Simulation summary

r²SCAN gives a pair made of Se at the As position and Zn at the Ga position in GaAs (defect charge of 0) (remark: such values missed their lab check, which had only other elements; one k-point can split like atoms by about 0.3 eV) a Ga 2p ΔBE (initial state, defective minus perfect crystal, 3-atom average at 3.2 Å from the defect center) of 0.37 eV, a Ga 2p ΔBE (initial state, defective minus perfect crystal, 2-atom average at 4.2 Å from the defect center) of -0.08 eV and a Ga 2p ΔBE (initial state, defective minus perfect crystal, 3-atom average at 5.0 Å from the defect center) of -0.10 eV.

r²SCAN gives a pair made of Zn at the Ga position and interstitial Li in GaN (defect charge of 0) (remark: such values missed their lab check, which had only other elements) a Ga 2p BE(defective) − BE(pristine), initial state only, 2-atom mean for the lower-valued of 2 kinds of site at 2.7 Å from the defect centre of 0.12 eV, a gallium 2p initial-state chemical shift in binding energy, referenced to the perfect lattice and averaged over the 2 atoms in the higher-valued of 2 distinct sets lying 2.7 Å from the centre of the defect of 0.18 eV, an initial-state Ga 2p core-level binding energy shift relative to the pristine crystal for an atom 3.6 Å from the defect center of 0.23 eV, an initial-state Ga 2p core-level binding energy shift relative to the pristine crystal for an atom 4.0 Å from the defect center of -0.18 eV and an initial-state Ga 2p core-level binding energy shift relative to the pristine crystal for an atom 4.1 Å from the defect center of -0.17 eV.

r²SCAN predicts that a pair made of Li at the Ga position and S at the O position in beta-Ga2O3 in C2/m (charge state +2, Ga site with 6 O neighbours at 1.94–2.07 Å and O site with 4 Ga neighbours at 1.87–2.07 Å) (remark: such values missed their lab check, which had only other elements) has an initial-state Ga 2p core-level binding energy shift relative to the pristine crystal for an atom 2.8 Å from the defect center of 0.99 eV, an initial-state Ga 2p core-level binding energy shift relative to the pristine crystal for an atom 2.9 Å from the defect center of 0.99 eV, an initial-state Ga 2p core-level binding energy shift relative to the pristine crystal for an atom 3.1 Å from the defect center of 0.99 eV, a Ga 2p ΔBE (initial state, defective minus perfect crystal, 2-atom average at 3.6 Å from the defect center) of 0.61 eV, an initial-state Ga 2p core-level binding energy shift relative to the pristine crystal for an atom 3.7 Å from the defect center of 1.04 eV and an initial-state Ga 2p core-level binding energy shift relative to the pristine crystal for an atom 3.8 Å from the defect center of 1.03 eV.